First-principles data

initially clean Mo(110) with 4.8 S atoms added per nm², recoil ejection of S from the surface, outermost S atom with 3 S-Mo bonds to the surface, recoil along the outward surface normal, 0.84 nm² cell, 0 K
functional: r²SCAN
mean d_S-Mo to the surface prior to the kick: 2.42 Å
q(S) of the kicked atom (Bader partitioning, before recoil): -0.70 e
pre-recoil average Bader net charge of the molybdenum atoms bonded to it: 0.35 e